* Ag8In3 (space group C2/m): r2SCAN meta-GGA formation energy 0.0 eV/atom
* Ti5Sn3O (space group P63/mcm): r2SCAN meta-GGA formation energy -0.9 eV/atom
* BaHgPb intermetallic (space group C2/m, monoclinic): r²SCAN+rVV10 formation energy -0.7 eV/atom
* Fe6Ga2B (space group Fm-3m): r2SCAN meta-GGA formation energy 0.0 eV/atom
* uranium nickel carbide U2NiC2 (space group I4/mmm, tetragonal): r2SCAN meta-GGA formation energy -0.3 eV/atom
* Bi11Sr8PO38 (space group P2, monoclinic): r²SCANh formation energy -1.6 eV/atom
* RbCuO2 (space group Cmcm): r2SCAN meta-GGA formation energy -1.1 eV/atom
* CaY2S4 (space group Pnma): r²SCAN+rVV10 formation energy -2.4 eV/atom
* NiAs-type BeSe: r2SCAN meta-GGA formation energy -0.4 eV/atom
* La3Co2Al3 intermetallic (space group Cmcm, orthorhombic): r2SCAN meta-GGA formation energy -0.3 eV/atom
* NiTe (space group R-3m): optB86b-vdW formation energy -0.2 eV/atom [observed: NiTe (NiAs type, P63/mmc): formation enthalpy = -0.185 eV/atom (298 K)]
* radium silver sulfide RaAg2S2 (space group I4_1/amd, tetragonal): r2SCAN meta-GGA formation energy -1.0 eV/atom
* Ti2Ge (space group P-62m): r²SCAN+rVV10 formation energy -0.7 eV/atom
* lanthanum aluminum selenide La3AlSe6 (space group Cmc2_1, orthorhombic): r2SCAN meta-GGA formation energy -2.0 eV/atom
* magnesium indium selenide Mg5In2Se8 (space group P-3m1, trigonal): r²SCAN+rVV10 formation energy -1.2 eV/atom
* Ti2GeO6 (space group Ibam, orthorhombic): r²SCAN+rVV10 formation energy -2.7 eV/atom